Computed values

Within DFT-r2SCAN, a V<sub>Sn</sub> (q = 0) center (next to 5 Sb and 1 Te) in Sb<sub>3</sub>Sn<sub>4</sub>Te [Cmmm, orthorhombic] (supercell of 32 atoms) is found to have a density of states within about 0.4 eV of the Fermi energy of 0.464 states/eV per atom.
Within PBEsol+SOC, Ga substituting for Ge in BaSrPtGe [R3m] (1 in 7) is found to have a density of states within about 0.4 eV of the Fermi energy of 0.780 states/eV per atom.
Cl substituting for N in MnN [Fm-3m] (1 in 16) was studied in DFT-PBEsol (remark: not the ground state), where its density of states within about 0.4 eV of the Fermi energy equals 0.687 states/eV per atom, its spin polarization near the Fermi level equals -6.13 %, its total magnetic moment per cell equals 42.48 μ_B and its max. atomic spin moment m<sub>s</sub> equals 2.615 μ_B.
Pt3B [P2221] was studied in DFT-HSE06, where its density of states within about 0.4 eV of the Fermi energy equals 0.343 states/eV per atom.
FeIn<sub>2</sub>Ti<sub>6</sub> [P-62m, hexagonal] was studied in r²SCAN+SOC, where its density of states within about 0.4 eV of the Fermi energy equals 1.096 states/eV per atom.
Hf<sub>2</sub>RhV<sub>3</sub> [R-3m, rhombohedral] was studied in optB88-vdW (remark: doubtful: the average over energy may be far from the value at the Fermi level itself, and can even change the other way), where its density of states within about 0.4 eV of the Fermi energy equals 0.934 states/eV per atom.
Within DFT-HSE06, a Zr<sub>Sb</sub> (q = 0) center in AlC<sub>2</sub>SbZr<sub>4</sub> [P-6m2, hexagonal] (supercell of 32 atoms) is found to have a density of states within about 0.4 eV of the Fermi energy of 0.409 states/eV per atom.
Within DFT-PBEsol, HgLaPd [P31m, trigonal] is found to have a density of states within about 0.4 eV of the Fermi energy of 0.677 states/eV per atom.